r²SCAN+rVV10 predicts that the CuAu3(100)/ZnAl2Te4(100) interface (remark: this method failed a lab check: work of separation) has a work of separation of 1.23 J/m². r²SCAN+rVV10 predicts that the K(100)/Rh2O3(100) interface (remark: this method failed a lab check: work of separation) has a work of separation of 1.66 J/m². r²SCAN+rVV10 gives rock salt scandium monocarbide (partner: Cu(111), face: (0 0 1)) a work of adhesion to Cu(111) by r2SCAN+rVV10 of 3.23 J/m², a wetting ratio with Cu(111) by r2SCAN+rVV10 of 0.867 and an energy of the interface with Cu(111) by r2SCAN+rVV10 of 0.26 J/m². r²SCAN+rVV10 gives Fm-3m Mg2Ge(110) on P213 RuSi(110), fit 4 a work of separation of 2.42 J/m², a shortest distance across of 2.36 Å and an interface dipole of -1.42 eV. r²SCAN+rVV10 predicts that the NbB(010)/Ti5Si4(100) interface has a work of separation of 4.20 J/m², a shortest distance across of 2.28 Å and a contact potential of 0.372 eV. r²SCAN+rVV10 predicts that the Re(0001)/cubic SrZrO3(110) interface (remark: this method failed a lab check: work of separation) has a work of separation of 1.77 J/m². r²SCAN+rVV10 predicts that the V2AlC(0001)/V2C(010) interface has a work of separation of 5.20 J/m², a shortest distance across of 2.05 Å and a contact potential of 1.16 eV. r²SCAN+rVV10 with HSE06 band edges predicts that a film of Re(0001) on rhombohedral Ga2O3(01-12), lattice match 2 (remark: this method failed a lab check: a barrier's change between two metals on one substrate) has an electron barrier of 0.773 eV and a hole barrier of 3.86 eV. DFT-r2SCAN predicts that Mg3Al5 (space group P-3m1) (no spin) has a volume of 18 Å³ per atom. r²SCAN+rVV10 with HSE06 band edges gives AlSb(110) on ScPdSb(110), lattice match 2 a valence offset (film less substrate) of -0.917 eV and a conduction offset (film less substrate) of 0.237 eV. r²SCAN+rVV10 gives the interface between Al(001) and YOF(0001) a spacing of 2.19 Å. HSE06 + SOC predicts that the CdS0.375Se0.625/In0.8125Al0.1875As heterojunction, (110) orientation, at the in-plane lattice constant of Zn0.0625Cd0.9375Se has a hole barrier from the first layer into the second of -0.914 eV, a calculated first layer's gap of 1.53 eV and a calculated second layer's gap of 0.537 eV.